PBEsol+D4 gives RbBrCl2 (space group #194) a CBM effective mass of 1.21 mₑ.
GGA-PBEsol predicts that InGa4P2As3 (space group R3m) has a CBM effective mass of 0.04 mₑ.
BEEF-vdW gives InGa3Bi4S4 (space group #1) a CBM effective mass of 0.36 mₑ.
r²SCAN predicts that MgAg2ZrSe4 (space group I-42m) has a CBM effective mass of 1.01 mₑ.
r²SCAN gives Pb2Ge2SeTe3 (space group #166) (remark: doubtful) a CBM effective mass of 0.12 mₑ.
WC predicts that BeZnS2 (space group P-4m2) has a CBM effective mass of 0.41 mₑ.
r²SCAN predicts that Zn7S5Te2 (space group #160) has a CBM effective mass of 0.17 mₑ.
GGA-PBEsol gives AgAlSnTe4 (space group #82) a CBM effective mass of 0.32 mₑ.
SG4 gives CdHgZn2Se4 (space group P-42m) a CBM effective mass of 0.04 mₑ.
HLE17 gives ScVO4 (space group #13) (remark: doubtful) a CBM effective mass of 4.76 mₑ.
GGA-PBEsol predicts that Ga4S4TeSe (space group Imm2) has a CBM effective mass of 0.41 mₑ.
DFT-LDA gives CaSeO4 (space group #31) a CBM effective mass of 0.57 mₑ.
GGA-PBEsol gives AlGa3O4 (space group #5) a CBM effective mass of 0.32 mₑ.
GGA-PBEsol gives Pb2Hg2Zn3Te7 (space group #160) a CBM effective mass of 0.58 mₑ.
HSE predicts that KNa2VO4 (space group #121) has a CBM effective mass of 1.92 mₑ.
r²SCAN predicts that SnSi7Ge2 (space group #8) has a CBM effective mass of 0.26 mₑ.